When AlTaO4 (space group I41md) is calculated with r2SCAN, the heat of formation is -3.17 eV atom⁻¹.

We ran r2SCAN on TbScB4 (space group P6/mmm) and found that its heat of formation is -0.75 eV atom⁻¹.

When Li3Mg2ZnAs3 (space group I-4m2) is calculated with r2SCAN, the heat of formation is -0.80 eV atom⁻¹.

When tetragonal Cs2PbSi (space group I4_1/a, #88) is calculated with r2SCAN, the heat of formation is -0.28 eV atom⁻¹.

We ran r2SCAN on monoclinic CoNiP4 (space group C2/m, #12) (no spin) and found that its heat of formation is -0.47 eV atom⁻¹.

We ran r2SCAN on monoclinic BeCdZn2P4 (space group P2_1, #4) and found that its heat of formation is -0.17 eV atom⁻¹.

When hexagonal WAl2C2 (space group P-6m2, #187) is calculated with r2SCAN, the heat of formation is -0.06 eV atom⁻¹.

When pyrite copper ditelluride is calculated with rev-vdW-DF2, the heat of formation is -0.01 eV atom⁻¹.

We ran r2SCAN on monoclinic gallium orthovanadate (GaVO4) (space group Pc, #7) and found that its heat of formation is -2.29 eV atom⁻¹.

We ran HSE06 on TlPbZrNbO6 (space group R3m) and found that its heat of formation is -2.33 eV atom⁻¹.

When tetragonal ErCo2Zn2C (space group P4/mmm, #123) is calculated with r2SCAN, the heat of formation is -0.20 eV atom⁻¹.

When triclinic Cr4Ti5GeO18 (space group P-1, #2) is calculated with HSEsol, the heat of formation is -2.81 eV atom⁻¹.

We ran r2SCAN on hexagonal SrAuHg4 (space group P-6, #174) and found that its heat of formation is -0.33 eV atom⁻¹.

We ran HSE06 on rhombohedral Li2Nb4O11 (space group R3c, #161) and found that its heat of formation is -2.66 eV atom⁻¹.

When hexagonal LiMg5B12 (space group P6/mmm, #191) is calculated with r2SCAN, the heat of formation is -0.16 eV atom⁻¹.

We ran r2SCAN on monoclinic Ba4Bi2Cd2O10(O2) (space group Cm, #8) and found that its heat of formation is -1.85 eV atom⁻¹.

When cubic lithium indium disulfide (LiInS2) (space group Fd-3m, #227) is calculated with r2SCAN, the heat of formation is -1.09 eV atom⁻¹.

When cubic Li2IrAs (space group F-43m, #216) is calculated with r2SCAN, the heat of formation is -0.45 eV atom⁻¹.

When monoclinic ZrTiTe6 (space group Pm, #6) is calculated with r²SCAN+rVV10, the heat of formation is -0.70 eV atom⁻¹.

When tetragonal SmNi2P2 (space group I4/mmm, #139) is calculated with r2SCAN, the heat of formation is -1.08 eV atom⁻¹.

When tetragonal tricopper germanide (Cu3Ge) (space group I4/mmm, #139) is calculated with r2SCAN, the heat of formation is 0.04 eV atom⁻¹.

When tetragonal Zr5PtPb2 (space group I4/mcm, #140) is calculated with r2SCAN, the heat of formation is -0.54 eV atom⁻¹.

We ran r²SCAN+rVV10 on orthorhombic Th2As3S (space group Pmma, #51) and found that its heat of formation is -1.56 eV atom⁻¹.

When monoclinic CsV4S8 (space group C2, #5) is calculated with r2SCAN, the heat of formation is -1.18 eV atom⁻¹.

We ran r2SCAN on δ-BIBO and found that its heat of formation is -2.30 eV atom⁻¹.

We ran r2SCAN on tetragonal Sc3TiNb4N (space group P4/mmm, #123) and found that its heat of formation is -0.38 eV atom⁻¹.

When trigonal LiCr(TeO3)2 (space group P3, #143) is calculated with r²SCAN+U, the heat of formation is -1.66 eV atom⁻¹.

We ran r2SCAN on BaAg4Zn (space group P-6m2) and found that its heat of formation is -0.17 eV atom⁻¹.

When rhombohedral CaTi4N5 (space group R-3m, #166) is calculated with r2SCAN, the heat of formation is -1.81 eV atom⁻¹.

When trigonal ScZr4B4C3 (space group P-3m1, #164) is calculated with PBEsol, the heat of formation is -0.89 eV atom⁻¹.

We ran r²SCAN+rVV10 on orthorhombic Na5InSe4 (space group Pbca, #61) and found that its heat of formation is -1.15 eV atom⁻¹.

When orthorhombic Al3Ti4Ta2NbO20 (space group Pnc2, #30) is calculated with r2SCAN, the heat of formation is -3.20 eV atom⁻¹.